## CaTlSCl [R3m]
r²SCAN+rVV10 results
unit-cell edge length a: 4.047 Å
lattice parameter c: 23.29 Å
mass density: 4.704 g/cm3
⟨dNN⟩: 2.839 Å
mean bond length at the Cl site for 3-fold coordination: 2.801 Å

## IrSF [R3m], point defect Se_S, 1 in 16
HSE06+D3(BJ) results
calculated largest Eg near the Fermi energy: 2.354 eV
calculated energy of the lowest unoccupied state relative to the highest occupied state: 2.354 eV

## HfZr2Pd [P4/mmm], neutral Hf interstitial, 32-atom cell
vdW-DF-cx results
electronic density of states near the Fermi level (within about 0.4 eV): 0.986 states/eV per atom

## Pd3CuZn [Cmcm]
r²SCAN+SOC results
remark: doubtful: it includes the strain energy of another functional's geometry
E_f: -0.34 eV atom⁻¹

## HfNAt [Pmmn], ultrathin sheet, 2 layers
SCAN+rVV10 results
ionization potential: 5.21 eV

## Hf3Zr3C4N2 [P-3m1], point defect O_N, 1 in 6
r2SCAN meta-GGA results
unit-cell edge length a: 3.283 Å
lattice parameter c: 16.08 Å
⟨d⟩ from the doped site to its 6 NNs: 2.401 Å
volume change per atom: 0.149 %

## Sr2CuO2ClBr(100) [I4mm], 9.8 Å film
r2SCAN meta-GGA results
calculated energy band gap: 0.00 eV

## MnGeCl4 [C2/m]
r²SCAN+rVV10 results
remark: doubtful
hole conductivity effective mass (directional harmonic mean): 1.470 m_0

## Mg4In3 [P63/m]
DFT (PBEsol) results
K0: 43 GPa

## GeSiO4(001) [P-421m], 16.7 Å film
DFT-LDA results
electron affinity (EA): 5.59 eV

## Zr3TaS8 [R-3m], ultrathin sheet, 2 layers
DFT (PBEsol) results
work function: 5.45 eV

## NbMoGe4(110) [C2/m], 9.3 Å film
DFT (PBEsol) results
surface energy: 1.86 J/m²

## Cd3Hg2Te5 [Cm], point defect S_Te (next to 4 Cd), 1 in 15
r2SCAN meta-GGA results
energy of substitution: -0.31 eV

## AuCu2Zn [I4/mmm]
r²SCAN+D3(BJ)-ATM results
electronic density of states near the Fermi level (within about 0.4 eV): 0.281 states/eV per atom

## NaLi3H4Se4 [P2]
PET-OMAD-S (machine-learned potential) results
K0: 16 GPa

## beta-boron oxide(010) [Cmc21], 9.2 Å film
HISS results
ionization potential: 10.00 eV

## Cu6InGa [P-6m2], neutral In-on-Cu antisite (site 2 of 2), 24-atom cell, from the pure elements
r²SCAN-L results
remark: doubtful: it includes the strain energy of another functional's geometry
E_form: 1.05 eV

## Ca2HfIr3 [P63/mmc]
vdW-DF-C09 results
remark: doubtful: it includes the strain energy of another functional's geometry
E_f: -0.62 eV atom⁻¹

## Mg6NiO8 [Fm-3m], neutral Li interstitial, 60-atom cell
DFT (PBEsol) results
M_tot per cell: 1 μB
maximum local spin moment: 0.642 μB

## Mg2La4HgSn [Pmmm]
DFT (PBEsol) results
cell volume per atom: 29.2 A^3/atom

## TaWMoP3 [P-6m2], point defect Zr_Ta (site 1 of 2), 1 in 6
HSE06 hybrid DFT results
electronic density of states near the Fermi level (within about 0.4 eV): 0.347 states/eV per atom

## YInSe3(100) [P21/m], 20.9 Å film
r2SCAN meta-GGA results
⟨dNN⟩: 2.647 Å
distance between the top and bottom atomic planes of the slab: 18.96 Å
smallest interatomic separation: 2.518 Å

## W7Cr6(10-11) [R-3m], 12.4 Å film
BEEF-vdW results
electronic density of states near the Fermi level (within about 0.2 eV): 1.038 states/eV per atom

## Co4Ni5(001) [I4/mmm], 5.2 Å film
r²SCAN+rVV10 results
net spin moment: 1.30 μB per atom

## Cd4Hg2S3Se3 [Pmm2], point defect As_Se (site 1 of 3), 1 in 6
DFT-LDA results
energy of substitution: 1.83 eV

## Al8C3N4 [R-3m], Be substituting for Al (next to 3 C), 1 in 24
SevenNet-0 (machine-learned potential) results
energy of substitution: 0.81 eV

## vanadium tetraphosphide(001) [C2/m], 14.6 Å film
DFT-LDA results
electronic density of states near the Fermi level (within about 0.2 eV): 0.350 states/eV per atom

## Ge3SSeTe(010) [Cm], 7.9 Å film
r²SCAN+rVV10 results
ionization potential: 4.97 eV

## Al2B4N5As [Cm], neutral point defect V_Al (site 2 of 2), 24-atom cell, from the pure elements
r2SCAN meta-GGA results
E_form: 5.11 eV

## YbAl2Ge2, (0001) surface slab, about 14 Å thick
DFT-LDA results
remark: doubtful
electronic density of states near the Fermi level (within about 0.2 eV): 0.904 states/eV per atom

## CsYCdBr6 [P312]
PET-OMAD-S (machine-learned potential) results
lowest q = 0 optical phonon frequency ν_opt (minus sign if imaginary): 27.31 cm^-1

## LaNiO3 [R-3c], Fe substituting for Ni, 1 in 8
DFT (PBEsol) results
electronic density of states near the Fermi level (within about 0.4 eV): 0.367 states/eV per atom
spin polarization around the Fermi energy: -25.90 %
M_tot per cell: 5.745 μB
maximum local spin moment: 2.635 μB